Simulation summary

Formula & Space group & System & Theory & Remark & (0001) out-of-plane strain [%] \\
\hline
trigonal BaAlGeH & P3m1 & (0001) in-plane biaxial strain of +2% & PBEsol & - & -1.619 \\
graphite (C) & P63/mmc & +0.5% biaxial strain in the (0001) plane & rev-vdW-DF2 & - & 0.102 \\
Li2ZrN2 & P-3m1 & -0.8% biaxial strain in the (0001) plane & PBEsol & - & 0.463 \\
Na3As-type Na3P & - & (0001) in-plane biaxial strain of +1% & PBEsol & - & -0.202 \\
hexagonal LuAuGe & P63mc & (0001) in-plane biaxial strain of +4.5% & PBEsol & - & -2.959 \\
trigonal In2GaN3 & P-3m1 & (0001) in-plane biaxial strain of +3% & PBEsol & - & -1.476 \\
alpha-AlF3 & R-3c & +3% biaxial strain in the (0001) plane & PBEsol & - & -0.867 \\
hexagonal GaBNAs & P-6m2 & (0001) in-plane biaxial strain of -1% & PBE+D3(BJ) & doubtful & 0.081 \\
trigonal YGaN2 & P3m1 & (0001) in-plane biaxial strain of -3% & PBEsol & - & 3.241 \\
alpha-quartz SiO2 & - & (0001) in-plane biaxial strain of +0.5% & PBEsol & - & -0.091 \\
YAlN2 & P3m1 & +2% biaxial strain in the (0001) plane & PBEsol & - & -2.355 \\
2H-SnS2 & - & (0001) in-plane biaxial strain of -2% & PBE+D3(BJ) & - & 1.639 \\
trigonal MgZnO2 & P3m1 & (0001) in-plane biaxial strain of -1% & PBEsol & - & 1.138 \\
rhombohedral Y2C & R-3m & (0001) in-plane biaxial strain of +3% & PBEsol & - & -1.275 \\
rhombohedral GeC & R-3m & (0001) in-plane biaxial strain of -1.2% & PBEsol & - & 0.217 \\
rhombohedral MgGeN2 & R3m & (0001) in-plane biaxial strain of +1.2% & PBEsol & - & -0.470 \\
wurtzite AlN & - & (0001) in-plane biaxial strain of -1% & PBEsol & - & 0.606 \\
hexagonal close-packed Re & - & (0001) in-plane biaxial strain of +1.2% & PBEsol & - & -0.864 \\
AlB2-type TiB2 & P6/mmm & -4.5% biaxial strain in the (0001) plane & PBEsol & - & 2.186 \\
shandite-type Ni3Sn2S2 & R-3m & -0.75% biaxial strain in the (0001) plane & PBEsol & - & 0.499 \\
δ-WC & - & (0001) in-plane biaxial strain of +1% & PBEsol & - & -0.355 \\
hexagonal Na3Sb & - & (0001) in-plane biaxial strain of +1% & r2SCAN & - & -0.121 \\
trigonal TiSi2C3 & P3m1 & (0001) in-plane biaxial strain of -0.75% & PBEsol & - & 0.330 \\
β-NaN3 & - & (0001) in-plane biaxial strain of +0.8% & r2SCAN & - & -0.337 \\
hexagonal ScAuGe & P63mc & (0001) in-plane biaxial strain of -4.5% & PBEsol & - & 4.520 \\
O3-NaRhO2 & - & (0001) in-plane biaxial strain of +1% & PBEsol & - & -0.892 \\
α-Hf & - & (0001) in-plane biaxial strain of +2% & PBEsol & - & -1.326 \\
hcp Mg & P63/mmc & +3% biaxial strain in the (0001) plane & PBEsol & - & -1.828 \\
NiAs-type IrSn & - & (0001) in-plane biaxial strain of +1.6% & PBEsol & - & -1.334 \\
hexagonal Ti2AlN & P63/mmc & (0001) in-plane biaxial strain of -0.5% & PBEsol & - & 0.312 \\
InAl2N3 & P3m1 & +3% biaxial strain in the (0001) plane & PBEsol & - & -1.375 \\
layered LiCoO2 & R-3m & (0001) in-plane biaxial strain of -1.2% & PBEsol & - & 0.824 \\